First-principles data

1. CuAu-type CGSe: B3PW91 theoretical bandgap energy 1.2 eV [experimental value: CuGaSe2 (chalcopyrite): band gap 1.7 eV (direct, approximate)]
2. monoclinic La₄Ge₂Br₃Cl (Cm): rev-vdW-DF2 theoretical bandgap energy 0.2 eV
3. rhombohedral GaAl₄PSb₄ (R3m), +3% biaxial strain in the (0001) plane, other dimensions held: HSEsol theoretical bandgap energy 0.6 eV
4. wurtzite gallium mononitride (P6₃mc), +6.75% shear strain between [11-20] and [1-100]: HISS theoretical bandgap energy 3.8 eV [experimental value: unstrained GaN (P63mc): band gap 3.39 eV (300 K)]